{"compound": "Y4As3Sb", "space_group": "Cmmm", "system": "neutral yttrium monovacancy (V_Y) (next to 5 As and 1 Sb), pure-element reservoirs, 32-atom supercell", "method": "r2SCAN+SOC", "remark": "doubtful: it includes the strain energy of another functional's geometry", "formation enthalpy [eV]": 6.39}
{"compound": "Zr3MoC2N2", "space_group": "P1", "system": "neutral Zr-on-Mo antisite, 32-atom cell, from the pure elements", "method": "PBEsol", "formation enthalpy [eV]": -2.60}
{"compound": "Co8Ni", "space_group": "I4/mmm", "system": "neutral carbon at an interstitial site (C_i), 27-atom cell, Ni-rich growth conditions", "method": "r2SCAN", "formation enthalpy [eV]": 1.47}
{"compound": "BaBS3", "space_group": "P1", "system": "neutral boron monovacancy (V_B) (site 2 of 2), pure-element reservoirs, 30-atom supercell", "method": "PBEsol", "formation enthalpy [eV]": 2.69}
{"compound": "WMo8", "space_group": "I4/mmm", "system": "neutral Mo vacancy (next to 8 Mo), 27-atom cell, W-rich", "method": "r2SCAN", "remark": "doubtful", "formation enthalpy [eV]": 3.24}
{"compound": "YPtZnAl2", "space_group": "I4mm", "system": "neutral yttrium monovacancy (V_Y), pure-element reservoirs, 25-atom supercell", "method": "PBEsol", "formation enthalpy [eV]": 4.08}
{"compound": "Ca2CuN2", "space_group": "I4/mmm", "system": "neutral calcium interstitial (Ca_i), pure-element reservoirs, 25-atom supercell", "method": "LDA", "remark": "doubtful: it includes the strain energy of another functional's geometry", "formation enthalpy [eV]": 0.65}
{"compound": "Na2Li2HfO4", "space_group": "C2/m", "system": "neutral Li vacancy, 27-atom cell, from the pure elements", "method": "vdW-DF-cx", "remark": "doubtful: it includes the strain energy of another functional's geometry", "formation enthalpy [eV]": 4.24}
{"compound": "In6GaTe6Se", "space_group": "Cm", "system": "neutral tellurium monovacancy (V_Te) (site 4 of 6), pure-element reservoirs, 42-atom supercell", "method": "HSE06", "remark": "doubtful: it includes the strain energy of another functional's geometry", "formation enthalpy [eV]": 0.89}
{"compound": "SnGeSi4N8", "space_group": "Pm", "system": "neutral nitrogen monovacancy (V_N) (site 7 of 8), pure-element reservoirs, 28-atom supercell", "method": "r2SCAN", "formation enthalpy [eV]": 1.92}
{"compound": "SnGe2Si4", "space_group": "Imm2", "system": "neutral Sn vacancy (next to 4 Si), 28-atom cell, from the pure elements", "method": "HSE06", "remark": "doubtful: it includes the strain energy of another functional's geometry", "formation enthalpy [eV]": 2.45}
{"compound": "SnGeTe2", "space_group": "C2", "system": "neutral tin monovacancy (V_Sn) (site 3 of 3), pure-element reservoirs, 36-atom supercell", "method": "r2SCAN", "remark": "doubtful", "formation enthalpy [eV]": 0.56}
{"compound": "CrVP2O8F2", "space_group": "P-1", "system": "neutral chromium interstitial (Cr_i), pure-element reservoirs, 28-atom supercell", "method": "PBEsol", "formation enthalpy [eV]": -1.54}
{"compound": "CaRu2C2", "space_group": "I4/mmm", "system": "neutral calcium monovacancy (V_Ca), pure-element reservoirs, 25-atom supercell", "method": "r2SCAN", "formation enthalpy [eV]": 2.72}
{"compound": "ZrRuSi", "space_group": "Cc", "system": "neutral zirconium monovacancy (V_Zr) (9-fold site), pure-element reservoirs, 36-atom supercell", "method": "r2SCAN+SOC", "remark": "doubtful: it includes the strain energy of another functional's geometry", "formation enthalpy [eV]": 4.05}
{"compound": "Y4AuGaO", "space_group": "P21/m", "system": "neutral antisite gallium on the yttrium sublattice (Ga_Y) (next to 1 O), pure-element reservoirs, 28-atom supercell", "method": "PET-MAD-S 1.6 (machine-learned potential)", "formation enthalpy [eV]": 0.97}